- cubic tantalum metal (space group Im-3m, no. 229), V substituting for Ta at the (112) coherent twin boundary, after sliding sideways from the ideal structure: r²SCAN Bader charge of V at the site nearest the fault plane 0.41 e, nearest-neighbour distance of V at the site closest to the fault plane 2.764 Å, Q<sub>Bader</sub>(V), far from the fault 0.41 e, nearest-neighbor distance of V far from the fault 2.825 Å, relaxation volume at a bulk-like site far from the fault plane -3.3 Å3